{"formula": "Zr4MnN2", "sg": "Cmcm", "xc": "r2SCAN", "ρλ figure of merit along the worst transport axis [×10⁻¹⁶ Ω m²]": 55.0}
{"formula": "Fe14IrGe", "sg": "Cmmm", "xc": "r2SCAN", "Fe 3d PDOS at EF (states/eV/Fe atom)": 0.52, "Ir 5d PDOS at EF (states/eV/Ir atom)": 0.37, "Ge 4s PDOS at EF (states/eV/Ge atom)": 0.068, "Ge 4p PDOS at EF (states/eV/Ge atom)": 0.20}